freestanding (110)-oriented ZrO₂ thin film 3 cation layers thick, cut from the ferroelectric orthorhombic Pca2_1 phase, polar axis c, bare
functional: HSE06 on r²SCAN+rVV10 geometries
remark: not checked against measurements
E(parent bulk) − E(monoclinic P21/c bulk): 62.7 meV per cation

freestanding (011)-oriented Hf₀.₅Zr₀.₅O₂ thin film 8 cation layers thick, cut from the ferroelectric orthorhombic Pca2_1 phase, polar axis c, Hf and Zr in alternate planes, with 3 × (O replaced by NH) on each face per 37 Å² cell
functional: r²SCAN+rVV10
remark: not checked against measurements
E(parent bulk) − E(monoclinic P21/c bulk): 38.7 meV per cation

a free-standing (010) film of 2 cation layers cut from polar orthorhombic (Pca21) HfO2, polar axis c, in-plane lattice relaxed, with areas as cut, bare
functional: LDA on r²SCAN+rVV10 geometries
remark: not checked against measurements
E(parent bulk) − E(monoclinic P21/c bulk): 48.6 meV per cation